Simulation summary

Task: estimate the r2SCAN meta-GGA result for intermetallic Ho₂Rh₃Ga [P3̄m1].
Answer: formation energy -0.89 eV/atom

Task: estimate the B3LYP result for the strontium hafnium oxide Sr₂Hf₃O₈ [C2/m].
Answer: formation energy -3.66 eV/atom

Task: estimate the DFT (PBEsol) result for intermetallic NbRe [Cmmm].
Answer: formation energy -0.15 eV/atom

Task: estimate the r2SCAN+D4 result for GeNb₂Te₄ [P2₁/c].
Answer: formation energy -0.55 eV/atom

Task: estimate the r2SCAN+U result for the cobalt tin fluoride CoSnF₆ [R3̄].
Answer: formation energy -2.61 eV/atom

Task: estimate the r2SCAN+rVV10 result for the potassium platinum selenide K₂PtSe₂ [Immm].
Answer: formation energy -1.06 eV/atom

Task: estimate the r2SCAN+U result for the lanthanum iron oxide La₃Fe₅O₁₂ [Ia3̄d].
Answer: formation energy -2.54 eV/atom

Q: What does HSE06 hybrid DFT give for Pb4TiO6 [Cc]?
A: The formation energy is -1.57 eV/atom.